According to r²SCAN+rVV10, Sb4O4BrF3 in P21/m has a calculated bandgap energy of 3.39 eV.
At the r²SCAN level, Sm2RhAg in Fm-3m shows an energy width of the hyperbolic regime of 0.00 eV, a chroma in the L*a*b* color space of 5, a CIE 1976 lightness (L*) of 74, an a* (redness/greenness) of -5, a colour coordinate b* of 3 and a minimum ħω_p over polarizations of 5.29 eV.